Calculated properties

InGaZnO$_{4}$ (amorphous, low density, 5.24 g/cm³), O atom (bonded to 2 In and 1 Ga; 3.08 Å from the defect) at an O vacancy holding two H (charge 0; as two H on metals; the missing O was bonded to 2 In and 1 Ga; nearest metals Ga at 1.8 Å, In at 2.3 Å, In at 2.4 Å, Ga at 3.2 Å and Ga at 3.4 Å) | DFT (r2SCAN) (remark: not checked against measurements; a learned potential made the glass; with the core hole its sign may differ) | O 1s binding energy shift in the initial-state approximation, relative to the O mean in the pristine film: -0.15 eV | O 1s BE shift (initial state only, same atom, defective minus pristine): 0.26 eV
3-atom Al cluster on α-cristobalite SiO$_{2}$(101) with 4.9 F per 100 Å², lowest-energy 3D or upright configuration | r2SCAN+rVV10 | r$_{min}$(Al-Al) within the cluster: 2.49 Å | shortest bond length to surface F: 3.45 Å | cluster charge by Bader (QTAIM) partitioning: 0.08 e | net spin magnetization of the cluster by Hirshfeld partitioning: 0.9 Bohr magnetons | adhesion energy relative to the free cluster frozen in its supported geometry (positive = bound): 0.22 eV